Computed values

pyrite-type lead dioxide, zinc substituting for lead, with 25% zinc by PBEsol+SOC => net spin magnetic moment per cell 2.016 μ_B, maximum local spin moment 0.285 μ_B, maximum magnitude of the site-projected orbital moment 0.005 μ_B
Ti4GaGeN2 (P-6m2) by LDA => DOS within ~0.4 eV of E$_F$ 0.498 states/eV per atom
CaNiSi3 (I4mm), (100) surface, 6.1 Å film by r2SCAN => DOS within ~0.2 eV of E$_F$ 0.466 states/eV per atom
ZrIrP (Pnma, no. 62), (100)-oriented surface, 13.0 Å slab by r2SCAN+SOC => DOS within ~0.2 eV of E$_F$ 0.329 states/eV per atom